MgGeO3 (space group Pbca), O vacancy, site 8c at 0.03 0.69 0.49, in the growth that favours it most
functional: r²SCAN with HSE06 band edges
remark: further charges may be stable
ΔE_f(q = +2) with the Fermi energy at the VBM: -4.02 eV
ΔE_f(q = +1) with the Fermi energy at the VBM: -1.18 eV
ΔE_f(q = 0) with the Fermi energy at the VBM: 0.91 eV

Cu0.125Ni0.875WO4 (space group P2/c), substitutionally disordered alloy
functional: r²SCAN+U
formation enthalpy: -1.91 eV/atom

C6H6Cl2FeN2S2 (space group C2/c), (001) surface, ending in S over H
functional: r²SCAN+rVV10
specific surface energy: 0.15 J m⁻²

gamma′-Cu3Al, Ba in dilute solid solution
functional: r²SCAN
remark: it replaces Al
enthalpy of solution at saturation: 4.09 eV
volume change: 24.6 Å³ per solute atom

Ag2SiO3 (space group P2_12_12_1), Al dopant on a Si site
functional: r²SCAN with HSE06 band edges
remark: further charges may be stable
emission bandwidth at room temperature for electron capture by a center of charge 0: 0.47 eV

PtN2 (space group Pa-3), Pt vacancy
functional: r²SCAN with HSE06 band edges
remark: further charges may be stable
number of singly occupied orbitals in the +2 charge state: 0.00
number of singly occupied orbitals in the +1 charge state: 1
number of singly occupied orbitals in the -1 charge state: 3
number of singly occupied orbitals in the -2 charge state: 2
number of singly occupied orbitals in the -3 charge state: 1
number of singly occupied orbitals in the -4 charge state: 0.00

α-HIO3, (001) surface, O termination above I
functional: r²SCAN+rVV10
theoretical band gap at the surface: 3.59 eV

InP (indium phosphide), Si-vacancy pair (Si_In–V_In)
functional: r²SCAN
remark: Si_In–v_In can rearrange into a lower defect
(−/0) CTL above the VBM: 0.26 eV
(2−/−) CTL above the VBM: 0.50 eV

Ag3NbS4 (silver niobium sulfide) (space group P-43m), Cl dopant on a S site
functional: r²SCAN+rVV10 with HSE06 band edges
PL band width W(300 K) for hole capture by the 0 state: 0.31 eV

La3Ni2O7 (lanthanum nickel oxide) (space group Cmcm), (201) surface, Ni termination above La and 2 O
functional: r²SCAN
specific surface energy: 1.28 J m⁻²

alpha-Al2O3 (space group R-3c), C on Al's site next to Zr on Al's site
functional: HSE06
complex binding energy for p-type limit, E_F = E_v (positive means attraction): -0.19 eV
complex binding energy for E_F = E_v + E_g/2 (positive means attraction): 0.67 eV

CaZnSn (space group P63/mmc), (10-10) surface, ending in half a plane of Ca over ZnSn
functional: r²SCAN
outward displacement of the outermost Ca atoms relative to the slab centre: -0.24 Å

Mn2CoGe (manganese cobalt germanide) (space group Imm2), (011) surface, a half-occupied layer of Mn termination above Mn and Co and, on the other side, a half-occupied layer of Mn termination above Ge
functional: r²SCAN
average surface energy: 1.61 J m⁻²
isotropic part of the mean tensile surface stress: 2.7 N/m

AgAl0.633In0.367O2 (space group R-3m), substitutionally disordered alloy
functional: HSE06
theoretical E_gap: 2.33 eV

Ta2O5 (tantalum oxide) (space group Pbam), (021) surface, O termination above TaO, from the bulk band edges
functional: r²SCAN
electron affinity (EA): 5.61 eV
measured: Ta2O5 (phase not stated): electron affinity = 3.3 eV

α-quartz GeO2 (space group P3121), Hf on Ge's site next to P on Ge's site
functional: HSE06
total magnetic moment in charge state +1: 0 μ_B